Computed values

[PBEsol] ordered In₀.₅Al₀.₅N [R-3m], at 6 GPa (remark: doubtful): mean κ_lat (T = 300 K) = 16.68 W/mK, c-axis κ_lat at 300 K = 16.55 W/mK, direction-averaged lattice contribution to the thermal conductivity at 300 K with every element isotopically pure = 16.70 W/mK